With GGA-PBEsol, we obtain for cobalt palladium copper oxide (Co2PdCuO) [P4/mmm, no. 123] (remark: doubtful: the cell and its end members may not have kept one structure) a ΔH_mix relative to Pd3CuO (Pm-3m) and Co3CuO (Pm-3m) of 20.62 meV atom⁻¹.

Calculations on Co5PdCu2O2 [I4/mmm] with GGA-PBEsol (remark: doubtful: the cell and its end members may not have kept one structure) yield a ΔH_mix relative to Pd3CuO (Pm-3m) and Co3CuO (Pm-3m) of -7.828 meV atom⁻¹.